Calculated properties

Compound, Space group, Case, Method, Remark, Result
rhombohedral SrIrZn₂, R3m, -, HSE06, doubtful, electronic density of states near the Fermi level (within about 0.4 eV) 0.372 states/eV per atom
ThNAt, P4/nmm, "neutral H interstitial, 24-atom cell", LDA, -, total magnetic moment per cell 1 μB; max. atomic spin moment ms 0.213 μB